We ran r²SCAN on a Ga atom (neighbours O at 1.82, 1.85, 1.88 and 1.96 Å; nearest metal In at 2.94 Å; 2.52 Å from the defect) at interstitial H (charge +1; as a hydroxyl; nearest metals Zn at 2.4 Å, Ga at 2.5 Å, Ga at 2.6 Å, In at 2.8 Å and In at 3.0 Å) in low-density amorphous InGaZnO4 (4.75 g/cm³) (remark: such values missed their lab check; a learned potential made the glass; includes a lasting rearrangement of the glass) and found that its C_Q(⁷¹Ga) is 21.6 MHz and its quadrupolar asymmetry parameter η_Q is 0.57.